{"formula": "monoclinic hafnia", "sg": "P21/c, #14", "case": "nearest-neighbor La_Hf–Zr_Hf pair, charge +1, spin 1, about C1 symmetry, nucleus: O with 1 Zr at 2.09 Å, 2 Hf at 2.11 to 2.25 Å and 1 O at 2.29 Å, 2.29 Å from the atom with the most spin", "xc": "HSE06", "isotropic hyperfine interaction with the oxygen-17 nucleus [MHz]": -27.0, "uniaxial hyperfine constant b of the oxygen-17 nucleus (A∥ = a + 2b) [MHz]": -35.0, "oxygen-17 quadrupole coupling constant (QCC) [MHz]": -7.21, "ηQ": 0.22, "Voronoi spin population of the atom [electrons]": 0.438, "net s-electron spin within the atom's projector augmented-wave sphere [electrons]": 0.010}